Simulation summary

With DFT-r2SCAN, we obtain for Mo2Rh2Pt5 in C2/m an average Mo Bader charge of 1.13 e, an average Rh Bader charge of -0.05 e and an average Pt Bader charge of -0.43 e.